{"formula": "CH₃O/Co(0001)", "case": "in-plane cell area 0.85 nm²", "xc": "r2SCAN+rVV10//rev-vdW-DF2", "remark": "not checked against measurements", "ΔE_f per adsorbate at θ = 1.2 nm⁻² (ref. CH₄(g), H₂O(g), H₂(g)) [eV]": 0.17, "ΔE_f per adsorbate at θ = 2.4 nm⁻² (ref. CH₄(g), H₂O(g), H₂(g)) [eV]": 0.30, "ΔE_f per adsorbate at θ = 3.5 nm⁻² (ref. CH₄(g), H₂O(g), H₂(g)) [eV]": 0.31, "ΔE_f per adsorbate at θ = 4.7 nm⁻² (ref. CH₄(g), H₂O(g), H₂(g)) [eV]": 0.37, "ΔE_f per adsorbate at θ = 5.9 nm⁻² (ref. CH₄(g), H₂O(g), H₂(g)) [eV]": 0.43, "ΔE_f per adsorbate at θ = 7.1 nm⁻² (ref. CH₄(g), H₂O(g), H₂(g)) [eV]": 0.45}
{"formula": "the reaction TaCl* → Ta* + Cl* on Al-terminated Al3Ta(110)", "xc": "rev-vdW-DF2", "remark": "this method puts whole depositions too far uphill", "surface reaction energy ΔE, each adsorbate in its own cell [eV]": 0.77}
{"formula": "individual S atom on the (110) surface of Mo", "xc": "RPBE", "remark": "not checked against measurements", "ΔE_ads from the free atom (negative = exothermic) [eV]": -5.739}
{"formula": "fcc Ir(111) / 4 atomic planes of fcc Rh(111) / fcc Ir(111) junction", "case": "stack read upward, imposed strain up to 0.8%, close-packed rows along a common direction, upper lead aligned with the lower", "xc": "LAK + Landauer transport", "remark": "the same calculation in r2SCAN missed its lab check on sharp joins of pure metals; an idealized interface", "Sharvin-corrected specific resistance [fΩ m²]": 0.0661, "1 − T̄ (T̄ = mean electron transmission probability) [%]": 11.0, "Landauer conductance per unit area [×10¹⁵ S/m²]": 1.666}
{"formula": "protolytic elimination of H₂ from SiH₄ + HCl to form SiH₃Cl in the gas phase", "xc": "transition-state theory with Eckart tunneling on ωB97M-V//ωB97X-D3(BJ)", "remark": "this method missed its lab check on rates", "log₁₀ of the second-order rate constant (cm³ molecule⁻¹ s⁻¹) in the infinite-pressure limit at 100 °C": -33.8, "log₁₀ of the second-order rate constant (cm³ molecule⁻¹ s⁻¹) in the infinite-pressure limit at 200 °C": -29.1, "log₁₀ of the second-order rate constant (cm³ molecule⁻¹ s⁻¹) in the infinite-pressure limit at 300 °C": -26.1, "log₁₀ of the second-order rate constant (cm³ molecule⁻¹ s⁻¹) in the infinite-pressure limit at 400 °C": -23.9}
{"formula": "pair of neutral Si and Nb atoms in vacuum", "case": "lowest-lying state found, measured from the free-atom dissociation limit", "xc": "scalar-relativistic r2SCAN", "remark": "not checked against measurements", "pair potential V(r) at r = 0.2 Å [eV]": 10557.5, "pair potential V(r) at r = 0.25 Å [eV]": 6473.8, "pair potential V(r) at r = 0.3 Å [eV]": 4222.0, "pair potential V(r) at r = 0.35 Å [eV]": 2912.9, "pair potential V(r) at r = 0.4 Å [eV]": 2099.7, "pair potential V(r) at r = 0.45 Å [eV]": 1534.9}
{"formula": "acetic acid adsorbed on fluorinated α-Al2O3(0001), with 15.3 bridging F per nm²", "case": "non-dissociative adsorption, θ = 0.73 nm⁻²", "xc": "RPA+rSE@PBEsol//r2SCAN+rVV10", "remark": "not checked against measurements", "adsorption energy (negative if bound) [eV]": -0.26}
{"formula": "amorphous indium gallium zinc oxide with an atomic ratio of In:Ga:Zn = 10:1:1", "case": "In atom (with a share of the trapped electrons; neighbours O at 2.10, 2.19, 2.29 and 2.38 Å; nearest metal Ga at 3.05 Å; 4.1 Å from the defect) at interstitial H (charge -1; as a hydroxyl; nearest metals Zn at 2.3 Å, Ga at 2.4 Å, In at 2.6 Å, In at 2.6 Å and In at 2.9 Å)", "xc": "HSE06 on r2SCAN geometries", "remark": "such values missed their lab check, which had only other elements; a learned potential made the glass; it may ionize in a larger cell; metals trap two of the electrons, and in HSE06 such forms are almost never as stable as charge +1; includes a lasting rearrangement of the glass; the sign means little, as η is near 1", "¹¹⁵In C_Q [MHz]": 335, "EFG asymmetry parameter η": 0.90}
{"formula": "gas-phase dissociative electron attachment e⁻ + GaMe2(GeH3) → GaMe(GeH3) + CH3⁻", "xc": "PBE0-D3(BJ)//ωB97X-D3(BJ)", "remark": "not checked against measurements", "thermodynamic threshold energy at 0 K [eV]": 3.11}
{"formula": "adsorbed C atom on the Si-terminated HfSi(210) surface (b < c < a)", "xc": "rev-vdW-DF2", "remark": "the surface itself rearranges", "net charge of the adsorbed species by Bader analysis [e]": -2.25, "ΔΦ upon adsorption (1 adsorbate per 1.07 nm²) [eV]": -0.01, "wavenumber of the stiffest harmonic adsorbate mode [1/cm]": 830}
{"formula": "a-InGaZnO₄ (cooling rate 3 K/ps)", "case": "In atom (bonded to 5 O; 2.81 Å from the defect) at interstitial H (charge -1; as H on metal; nearest metals Zn at 1.7 Å, In at 1.8 Å, In at 2.8 Å, Ga at 3.3 Å and Zn at 3.5 Å)", "xc": "DFT (r2SCAN)", "remark": "such values missed their lab check, which had only other elements; a learned potential made the glass; usually not the lowest form at this charge", "¹¹⁵In C_Q [MHz]": -155, "EFG asymmetry parameter η": 0.38}
{"formula": "rearranged form of amorphous SiO2 with F", "case": "one impact of a neutral 5 eV Cl atom, incident along the normal, aimed at a point 0.1 Å from the highest Si atom, on a line that passes 0.89 Å from F 0.8 Å above the top and 0.10 Å from Si 0.4 Å below the top, slab at 0 K", "xc": "r2SCAN molecular dynamics", "remark": "not checked against measurements; one trajectory, not a mean; a learned potential made the glass", "number of substrate bonds left broken": 0.00}
{"formula": "single Na atom on freestanding monolayer 1H-WS₂ with an O_S substitutional defect in the upper face", "case": "adsorbed state for incidence from below", "xc": "r2SCAN+rVV10", "remark": "this method missed its lab check", "atom height above the monolayer mid-plane [Å]": -3.61}
{"formula": "W (110), bare", "case": "reaction MoCl5 → MoCl4* + Cl* at a full inhibitor layer of 1,3-dimethylimidazol-2-ylidene (bound by IMe → C5H7N2* + ½ H2; 3.4 per nm²), less one molecule per cell,, 1.48 nm² periodic slab, gas held at 10 Pa", "xc": "transition-state theory on optB88-vdW//r2SCAN+rVV10", "remark": "not checked against measurements; an unconfirmed saddle; with estimated vibrations", "log10 of the site-normalized net reaction rate in s⁻¹ at 250 °C, with competing channels neglected": 4.1, "log10 of the site-normalized net reaction rate in s⁻¹ at 400 °C, with competing channels neglected": 4.1, "log10 of the site-normalized net reaction rate in s⁻¹ at 550 °C, with competing channels neglected": 4.0}
{"formula": "Si₄₄N₆₂H₂₆ model of a-SiN:H with 20% hydrogen content", "case": "reaction Si-H + H2 → Si-H + H2 of one molecule with one Si-H bond, lowest among the bonds of this kind examined", "xc": "PBE0-D3(BJ) on r2SCAN+rVV10 geometries", "remark": "the same calculation in r2SCAN+rVV10 missed its lab check on reaction energies; the glass is a bond-switching model; an exchange, so it measures only a rearrangement of the glass", "ΔE_rxn (vs. free molecule + empty glass, by-product removed to the gas phase, negative = favourable) [eV]": 0.00}
{"formula": "HfO2", "sg": "Pca21", "case": "interstitial Au", "xc": "hybrid DFT (HSE06)", "remark": "a lower state may be missing; spin-orbit coupling matters here, and is left out; the carriers may be the host's own; less sure for a partly filled d or f shell; the host's gap may be too narrow; this method missed its lab check", "(3+/+) defect level above the top of the valence band [eV]": 1.68, "(3+/+) defect level below the bottom of the conduction band [eV]": 4.40, "(+/−) defect level above the top of the valence band [eV]": 3.50, "(+/−) defect level below the bottom of the conduction band [eV]": 2.58}